Within PBE, ZnSr₂N₂ [I4/mmm] (ε_biax = +2.25% in the (001) plane) is found to have an electron effective mass of 0.33 m0. D022 Al₃V was studied in r²SCAN+D3(BJ)-ATM, where its mean Fermi velocity ⟨vF⟩ equals 2.259 10⁵ m/s. Within r2SCAN, hexagonal La₂O₂S is found to have a directionally averaged hole effective mass (harmonic mean) of 1.583 m0. zinc blende InP [F4̄3m] (+2% uniaxial deformation along [111], cell otherwise fixed) was studied in HSE06, where its calculated minimum direct band gap equals 1.152 eV. Experiment gives unstrained InP (zincblende, F-43m) a band gap of 1.42 eV (0 K). Within r²SCAN+D3(BJ), brucite MgH₂O₂ is found to have a directionally averaged hole effective mass (harmonic mean) of 1.326 m0. Within PBE, YGa₂N₃ [P3m1] is found to have a calculated band gap Eg of 1.37 eV. rock-salt NbC [Fm-3m] (-0.8% biaxial strain in the (001) plane) was studied in r2SCAN, where its basal-plane ρλ equals 7.067 10⁻¹⁶ Ω m², its ρλ along the c-axis equals 7.181 10⁻¹⁶ Ω m², its strain energy equals 3.234 meV atom⁻¹ and its avg. in-plane stress (+ = tension) equals -5.940 GPa. Within PBEsol, nickeline (NiAs) [P63/mmc] (+2% biaxial strain in the (0001) plane, other dimensions held) (remark: doubtful) is found to have a mean Fermi velocity ⟨vF⟩ of 5.087 10⁵ m/s. Within PBEsol, Nb₂W₃ [R3̄m] is found to have a room-temperature resistivity of 4.9 micro-ohm cm. Within WC, ordered Ta₀.₅Nb₀.₅Si [Fm3̄m] is found to have an electronic density of states near the Fermi level (within about 0.2 eV) of 0.758 states/eV per atom and a mean Fermi velocity ⟨vF⟩ of 4.842 10⁵ m/s. Y4PS3 [Pm-3m] was studied in PBEsol, where its bulk modulus K equals 101 GPa. Within PET-OMat-S (machine-learned potential), InNaO₂ [R3̄m] is found to have a mean atomic volume of 12.9 Å³ per atom.